Computed values

crystal & space group & case & theory & remark & result \\
\hline
bixbyite In$_2$O$_3$ & - & vacancy-Ti pair (VIn–TiIn), most stable configuration of each charge state & DFT-HSE06 & not checked against measurements & relaxation volume (charge state -2, electron reservoir at the VBM) -1.3 Å³; V$_{rel}$ (q = -2, E$_F$ = CBM) -13.1 Å³; biaxial strain coefficient of the defect formation energy ((001) plane, tensile positive), lowest value over all orientations, charge state -2, Fermi energy at the valence-band edge -37 meV/%; maximum dE_f/dε over defect orientations for biaxial tensile strain in the (001) plane, q = -2, E$_F$ at the VBM 49 meV/%; lowest slope of formation energy vs. tensile strain among defect orientations, uniaxial stress along [110], charge -2, Fermi level at the valence band maximum -24 meV/%; formation energy change per unit tensile strain under [110] uniaxial stress, highest value over orientations, q = -2, E$_F$ at the valence band maximum 40 meV/% \\
L12 Al$_3$Sc & - & Rh dopant on an Al site (RhAl) & DFT-r2SCAN & not checked against measurements & trace of the relaxation volume tensor -2.8 Å³; lowest (most negative or least positive) strain derivative of the formation energy among defect orientations, (001) biaxial tension 5 meV/%; maximum dE_f/dε over defect orientations for biaxial tensile strain in the (001) plane 37 meV/%; strain sensitivity of the defect formation energy under [100] uniaxial tensile stress, signed minimum over orientations 2 meV/%; strain sensitivity of the defect formation energy under [100] uniaxial tensile stress, signed maximum over orientations 28 meV/% \\
B2 RuAl & Pm-3m & Be on Ru's site & RPBE & not checked against measurements & trace of the relaxation volume tensor -1.7 Å³; slope of the defect formation energy versus biaxial strain in the (001) plane (tensile positive) 21 meV/%; strain derivative of the defect formation energy under uniaxial tension along [100] 7 meV/% \\
β-Si3N4 & P63/m & Ta on Si's site, in its lowest form at each charge & DD-r²SCAN & not checked against measurements & relaxation volume (charge state +1, electron reservoir at the VBM) 9.2 Å³; V$_{rel}$ (q = +1, E$_F$ = CBM) 11.4 Å³; rate of change of the formation energy with equibiaxial tensile strain in (001), charge +1, Fermi level at the top of the valence band -199 meV/%; lowest slope of formation energy vs. tensile strain among defect orientations, uniaxial stress along [100], charge +1, Fermi level at the valence band maximum -98 meV/%; formation energy change per unit tensile strain under [100] uniaxial stress, highest value over orientations, q = +1, E$_F$ at the valence band maximum -29 meV/% \\
m-ZrO$_2$ & - & O-H pair ($\mathrm{O_{i}}$–$\mathrm{H_{i}}$), most stable configuration of each charge state & DD-r²SCAN & the pair may not be bound; not checked against measurements & relaxation volume (charge state -3, electron reservoir at the VBM) 11.7 Å³; V$_{rel}$ (q = -3, E$_F$ = CBM) 10.7 Å³; rate of change of the formation energy with equibiaxial tensile strain in (001), charge -3, Fermi level at the top of the valence band -84 meV/%; strain derivative of the defect formation energy under uniaxial tension along [100], charge state -3, Fermi level at the VBM -142 meV/% \\
TiSi$_2$ & Fddd & Ti vacancy (VTi), a < b < c axis setting & DFT-r2SCAN & - & defect relaxation volume (96-site supercell) -3.3 Å³ \\
rutile GeO$_2$ & - & Cu dopant on a Ge site (CuGe), most stable configuration of each charge state & DFT-HSE06 & not checked against measurements & relaxation volume (charge state -2, electron reservoir at the VBM) 8.5 Å³; V$_{rel}$ (q = -2, E$_F$ = CBM) -8.5 Å³ \\
2H-AlN & - & C dopant on an Al site (CAl), most stable configuration of each charge state & DD-r²SCAN & not checked against measurements & Ω$_{rel}$ at q = 0 -6.3 Å³; slope of the defect formation energy versus biaxial strain in the (001) plane (tensile positive) for charge state 0 63 meV/%; minimum ∂E$_{form}$/∂ε over orientations, uniaxial tension along [100] with lateral relaxation, charge state 0 -23 meV/%; maximum ∂E$_{form}$/∂ε over orientations, uniaxial tension along [100] with lateral relaxation, charge state 0 113 meV/% \\
diamond cubic Si & Fd$\bar{3}$m & substitutional Bi (BiSi), most stable configuration of each charge state & DFT-r2SCAN & - & Ω$_{rel}$ at q = 0 13.8 Å³; slope of the defect formation energy versus biaxial strain in the (001) plane (tensile positive) for charge state 0 -105 meV/%; dE_f/dε (uniaxial stress ∥ [110], tensile ε > 0, q = 0) -49 meV/% \\
HfZrO$_4$ & Pc & Si-N pair (SiHf–NO), ordered alloy, lowest-energy configuration for each charge state & DFT-r2SCAN & not checked against measurements & relaxation volume (charge state +3, electron reservoir at the VBM) -1.5 Å³; V$_{rel}$ (q = +3, E$_F$ = CBM) 4.8 Å³; rate of change of the formation energy with equibiaxial tensile strain in (001), charge +3, Fermi level at the top of the valence band -55 meV/%; strain derivative of the defect formation energy under uniaxial tension along [100], charge state +3, Fermi level at the VBM -25 meV/% \\
zinc-blende GaP & - & phosphorus–gallium divacancy (VP–VGa), most stable configuration of each charge state & DD-r²SCAN & not checked against measurements & relaxation volume (charge state -2, electron reservoir at the VBM) -20.9 Å³; V$_{rel}$ (q = -2, E$_F$ = CBM) -15.2 Å³; biaxial strain coefficient of the defect formation energy ((001) plane, tensile positive), lowest value over all orientations, charge state -2, Fermi energy at the valence-band edge 105 meV/%; maximum dE_f/dε over defect orientations for biaxial tensile strain in the (001) plane, q = -2, E$_F$ at the VBM 196 meV/%; lowest slope of formation energy vs. tensile strain among defect orientations, uniaxial stress along [110], charge -2, Fermi level at the valence band maximum 48 meV/%; formation energy change per unit tensile strain under [110] uniaxial stress, highest value over orientations, q = -2, E$_F$ at the valence band maximum 144 meV/% \\
W & Im$\bar{3}$m & substitutional Be (BeW) & DFT-PBEsol & this method missed its lab check & trace of the relaxation volume tensor -4.6 Å³; slope of the defect formation energy versus biaxial strain in the (110) plane (tensile positive) 109 meV/%; strain derivative of the defect formation energy under uniaxial tension along [100] 42 meV/% \\